DFT results

At the PBEsol level, Fe2CoPd2Ni3 [C2/m] (+1.6% biaxial strain in the (010) plane) shows a density of states within about 0.2 eV of the Fermi energy of 0.747 states/eV per atom, a spin polarization near the Fermi level of -62.66 %, a maximum spin magnetic moment on a single atom of 2.974 Bohr magnetons and an elastic strain energy of 7.589 meV per atom.
At the WC level, Hf₂CN [P4/mmm, tetragonal] shows a density of states within about 0.2 eV of the Fermi energy of 0.224 states/eV per atom and an avg. Fermi velocity v_F of 8.861 10⁵ m/s.
At the WC level, MnTe [P63/mmc] (-1% biaxial strain in the (0001) plane) (remark: doubtful) shows a density of states within about 0.2 eV of the Fermi energy of 0.387 states/eV per atom.
At the PBEsol level, a sheet of Hf2VSe6 shows a density of states within about 0.2 eV of the Fermi energy of 0.503 states/eV per atom, a spin polarization near the Fermi level of 80.66 % and a maximum spin magnetic moment on a single atom of 1.089 Bohr magnetons.
According to r2SCAN, ordered Ge₀.₅SiSn₀.₅C [Imm2, orthorhombic] (+1% uniaxial strain along [010]) has a density of states within about 0.2 eV of the Fermi energy of 0.241 states/eV per atom.
At the r2SCAN+SOC level, Hg2PbSnS4 [Cmmm] shows a density of states within about 0.2 eV of the Fermi energy of 0.236 states/eV per atom.
At the r2SCAN+rVV10 level, TiNb4CN4 [C2/m] (+3% uniaxial strain along [100]) shows a density of states within about 0.2 eV of the Fermi energy of 0.409 states/eV per atom.
According to PBEsol, Ca₂Y₂CP₂ [P6̄m2, hexagonal] (remark: doubtful) has a density of states within about 0.2 eV of the Fermi energy of 0.133 states/eV per atom.